{"compound": "a-Hf2Si2O5N2", "system": "reaction Hf-N + NH3 → Hf-NH2 + H-N of one molecule with one Hf-N bond, single representative site, Hf-N length 2.38 Å, attacked Hf coordination 4 O + 2 N, leaving N coordination 2 Si + 2 Hf, angles at N of 94, 96 and 141 deg to the bond, intact molecule beside it", "method": "r2SCAN+rVV10", "remark": "a learned potential made the glass", "Hf–N distance (attacked atom to leaving atom) [Å]": 2.40, "distance between the attacked Hf and the N of the molecule [Å]": 2.37, "interatomic distance between the reacting molecule's N and the migrating H [Å]": 1.01, "N(leaving)–H(transferred) distance [Å]": 2.75}